DFT results

crystal	case	functional	remark	XPS chemical shift ΔE_b of the O 1s level relative to its mean in the defect-free film [eV]
amorphous InGaZnO4 of low density (4.75 g/cm³)	O atom (neighbours Ga at 1.82 Å (which has 4 O), In at 2.10 Å (4 O), In at 2.23 Å (5 O); 3.16 Å from the defect) at an O vacancy (charge +2; the missing O was bonded to 1 In and 2 Zn; nearest metals In at 2.3 Å, Zn at 2.5 Å, Zn at 2.8 Å, Ga at 3.2 Å and Ga at 3.4 Å)	LAK ΔSCF on r2SCAN geometries	not checked against measurements; a learned potential made the glass; without the cell's charged background, about 0.2 eV higher per unit of positive charge	0.46